DFT results

Ni2CuSn (I-4m2); r²SCAN+rVV10; N(E) within ~0.2 eV of E_F 0.565 states/eV per atom; average band velocity magnitude at E_F 5.606 10⁵ m/s; intraband plasma frequency ω_p (isotropic average) 6.304 eV; intraband plasma frequency ω_p (E ∥ ab) 6.224 eV; ω_p ∥ c 6.461 eV; direction-averaged resistivity scaling figure of merit (ρ_0λ) 7.386 10⁻¹⁶ Ω m²
TaPd2 (Cmcm), biaxial ε_∥ = +1.6%, (001) plane; HISS+SOC (remark: doubtful); N(E) within ~0.2 eV of E_F 0.299 states/eV per atom; total energy per atom referenced to zero strain 11.47 meV/atom; average in-plane normal stress (+ tensile, − compressive) 7.040 GPa
Zr3SSeTe4 (P3m1), +2% biaxial strain parallel to (0001), zero out-of-plane strain; r²SCAN+rVV10; N(E) within ~0.2 eV of E_F 0.117 states/eV per atom; total energy per atom referenced to zero strain 6.980 meV/atom; average in-plane normal stress (+ tensile, − compressive) 2.018 GPa
Zr5Te (Cmmm), pressurized to 8 GPa; GGA-PBEsol; N(E) within ~0.2 eV of E_F 1.146 states/eV per atom